Computed values

compound  system  functional  remark  χ (bulk CBM, two-surface average) [eV]
substrate-free TiO2 film (tetragonal rutile, P42/mnm) with (110) orientation and 4 layers of cations  2×1 in-plane cell, uptake of 1 NH3 per face per 38 Å²  HSE06 on r2SCAN+rVV10 geometries  not checked against measurements; sensitive to the arrangement of H; the k-mesh can miss a band edge  2.92
slab model of the tetragonal Hf0.5Zr0.5O2 (112) surface (P42/nmc, free-standing, 3 cation layers)  uncapped and unpassivated, fixed symmetry, Hf and Zr on alternating atomic planes, hkl referred to a 3.6 × 3.6 × 5.2 Å cell  HSE06 on r2SCAN+rVV10 geometries  not checked against measurements; keeps its phase only while its symmetry is held; the k-mesh can miss a band edge  1.30